Computed values

1. Y2ScIn3AlGaN8 (Cm): DFT-PBE (remark: doubtful: the cell and its end members may not have kept one structure) alloy formation enthalpy from the Cm parent compounds Y$_3$In$_3$AlGaN$_8$ and Sc$_3$In$_3$AlGaN$_8$ 22.27 meV per atom